TlCO2H, thin film exposing the (001) face, around 9 Å in thickness
functional: optB88-vdW
conduction band minimum below the vacuum level: 3.46 eV

rhombohedral ordered SnS$_{0.5}$Se$_{1.5}$ in R$\bar{3}$m, two-dimensional structure, number of layers: 2
functional: LDA
conduction band minimum below the vacuum level: 5.58 eV

tetragonal Pb$_{5}$SSe$_{3}$Te(100) surface in I4mm, d$_{slab}$ = 8.7 Å
functional: TPSS
conduction band minimum below the vacuum level: 3.51 eV

Bi$_{2}$CaS$_{4}$, neutral bismuth monovacancy ($\mathrm{V_{Bi}}$) in a sheet, 28-atom supercell
functional: r²SCAN+D3(BJ)-ATM
remark: doubtful
conduction band minimum below the vacuum level: 5.43 eV